Simulation summary

Formula, Space group, System, Functional, Lowest optical phonon at the zone centre (negative if imaginary) [cm⁻¹]
w-aluminum nitride, -, +0.8% uniaxial deformation along [0001], PET-OMat-S (machine-learned potential), 233.4
CrNbN2, R-3m, -, PET-OMat-S (machine-learned potential), -187.9
BaSrZr2O6, #38, -, SevenNet-0 (machine-learned potential), -32.42
CoAlO3, #148, external pressure of 3 GPa, GGA-PBEsol, 311.3
Fe7Co, #47, -, PET-OMat-S (machine-learned potential), 70.58
NbWTe4, -, 2D sheet, GGA-PBE, 66.42
Heusler Ni2FeSi, -, -, r²SCAN, 162.5
ordered Ga0.5Al0.5Bi, #115, -, PET-OMat-S+D3(BJ) (machine-learned potential), 31.23
wurtzite lithium chloride, -, -, GGA-PBEsol, 69.61
hexagonal barium zirconium selenide, -, -, MACE-MPA-0 (machine-learned potential), -46.26
ordered Cd0.8Mg0.2Se, #119, -, PBEsol+D3(BJ), 31.83
SnGe3, P-3m1, +0.8% biaxial strain in the (0001) plane, DFT-LDA, 40.42